First-principles data

r2SCAN meta-GGA predicts that the (100) face of half-Heusler TmNiBi (terminated by TmBi over Ni) has a work function φ of 3.11 eV.

r2SCAN meta-GGA gives the (10-10) face of YbB2 in P6/mmm (terminated by half a plane of Yb over B) a work function φ of 2.76 eV.

r2SCAN meta-GGA gives the (11-20) face of V3Mo3Sb2 in R32 (terminated by 2 V over VMo) a work function φ of 3.72 eV.

r2SCAN meta-GGA gives the (10-11) face of FeGa in R-3m (terminated by Fe2Ga over 2 Fe) a work function φ of 4.37 eV.